Computed values

ordered Zn0.5Mg0.5S [P4/mmm, no. 123] / PBEsol+SOC / density of states within about 0.2 eV of the Fermi energy: 0.172 states/eV per atom / avg. Fermi velocity v_F: 2.596 10⁵ m/s